Simulation summary

Mo2Co3Si [P63/mmc], on the lattice of Mn2Co3Si / optB88-vdW / density of states within about 0.4 eV of the Fermi level: 1.294 states/eV per atom
Ni3ZnAg2Cu9 [Cm] / DFT-r2SCAN / density of states within about 0.4 eV of the Fermi level: 0.502 states/eV per atom
FeTaTe2 [No. 156], parallel spin alignment / r2SCAN+D3(BJ) / density of states within about 0.4 eV of the Fermi level: 0.346 states/eV per atom / spin polarisation near the Fermi level: -74.99 % / largest spin moment on one atom: 1.390 μB
Mo3S6Te2Ti [No. 156], (0001) biaxial strain, ε = -1.6% / vdW-DF2 / density of states within about 0.4 eV of the Fermi level: 0.236 states/eV per atom
CoNi5O8 [No. 216], (111) biaxial strain, ε = +2% / DFT-r2SCAN (remark: doubtful: the cells may be in different spin or electronic states, so their differences needn't come from the stated change) / density of states within about 0.4 eV of the Fermi level: 0.749 states/eV per atom / spin polarisation near the Fermi level: 34.98 % / largest spin moment on one atom: 2.365 μB
Al3Ga4N4P3 [No. 44], uniaxial [010] strain of +4.5%, laterally clamped / rev-vdW-DF2 / density of states within about 0.4 eV of the Fermi level: 0.048 states/eV per atom / energy relative to the unstrained cell: 19.94 meV/atom / uniaxial stress, positive in tension: 9.229 GPa
AlRu3SnY [No. 194] / LDA (VWN) / density of states within about 0.4 eV of the Fermi level: 1.139 states/eV per atom
AgB2F8Ni [No. 164] / LDA+U (remark: doubtful: the average over energy may be far from the value at the Fermi level itself, and can even change the other way) / density of states within about 0.4 eV of the Fermi level: 0.313 states/eV per atom
CrMnTi2Zr2 [No. 63] / DFT-PBEsol / density of states within about 0.4 eV of the Fermi level: 1.101 states/eV per atom / shear modulus (Hill average): 35.24 GPa / Young's modulus (Hill average): 97.84 GPa / Poisson's ratio (Hill average): 0.388 / longitudinal speed of sound in a polycrystal: 5.398 km/s / transverse speed of sound in a polycrystal: 2.309 km/s
In3Rh [No. 136], +2.25% biaxial strain parallel to (110), zero out-of-plane strain / DFT-PBEsol / density of states within about 0.4 eV of the Fermi level: 0.376 states/eV per atom / energy relative to the unstrained cell: 13.18 meV/atom / mean in-plane stress, positive in tension: 4.131 GPa
LaRuC2 [P41] / DFT-r2SCAN / density of states within about 0.4 eV of the Fermi level: 0.500 states/eV per atom / energy relative to the Cmcm structure: 21.88 meV/atom
Cu6GeO8 [No. 225], under an applied pressure of 6 GPa / rMS-RPBEl / density of states within about 0.4 eV of the Fermi level: 0.424 states/eV per atom